First-principles data

compound; system; functional; remark; result
clean W(110); "reaction [C2H5O]* + Mo(PhEt)2 → [C2H5O]Mo(PhEt)* + PhEt (Mo(PhEt)2 = bis(ethylbenzene)molybdenum) at a full inhibitor layer of ethanol (bound by EtOH → C2H5O* + ½ H2; 6.7 per nm²), less one molecule per cell,, A = 1.48 nm², P = 10 Pa"; transition-state theory on r²SCAN+rVV10; "not checked against measurements; from a constrained structure, not a true saddle; the reference layer relaxed to a lower form; with estimated vibrations"; "log10 of the net turnover frequency in s⁻¹ at 150 °C, neglecting competing reactions -29.7; log10 of the net turnover frequency in s⁻¹ at 250 °C, neglecting competing reactions -24.6; log10 of the net turnover frequency in s⁻¹ at 350 °C, neglecting competing reactions -21.0"
hydroxylated m-ZrO2(-111) with 4.5 bridging OH/nm²; "reaction C6H6N* + H2O → aniline + OH* at a full inhibitor layer of aniline (bound by aniline + OH* → C6H6N* + H2O; 2.3 per nm²), A = 1.33 nm², P = 10 Pa"; transition-state theory on HSE06-D3(BJ)//r²SCAN+rVV10; r2SCAN+rVV10 missed its lab check on layers' densities and losses; "log10 of the net turnover frequency in s⁻¹ at 150 °C, neglecting competing reactions -2.0; log10 of the net turnover frequency in s⁻¹ at 250 °C, neglecting competing reactions 1.8; log10 of the net turnover frequency in s⁻¹ at 350 °C, neglecting competing reactions 3.1; log10 of the net turnover frequency in s⁻¹ at 450 °C, neglecting competing reactions 3.4"